Computed values

According to CAM-B3LYP, Na2MnGe2Se6 in I4/mcm (on the r2SCAN+rVV10 structure) has a theoretical minimum direct band gap of 5.08 eV.
At the rev-vdW-DF2 level, Sr2Co2O5 in Ima2 shows a net magnetization of 0.13 μB/atom.
At the r2SCAN+D4 level, Heusler SnMnCo₂ shows a Co spin magnetic moment m_s of 1.06 Bohr magnetons and a Mn spin magnetic moment m_s of 3.38 Bohr magnetons. In the lab, it shows an ordered moment of 0.75 μB (L2_1, for Co) and an ordered moment of 3.6 μB (L2_1, for Mn).
At the MACE-MPA-0 (a learned potential that was trained on PBE), at its own relaxed structure and not DFT's level, rock-salt NbC in Fm-3m shows an enthalpy of formation of -0.48 eV atom⁻¹. In experiments on NbC (Fm-3m), the formation enthalpy is -138.9 kJ/mol, or -0.7198 eV/atom (298 K).